First-principles data

compound  symmetry  theory  E_form [eV atom⁻¹]
ordered Cd₀.₅Hg₀.₅I₂  P-4m2  PBE+D3  -0.7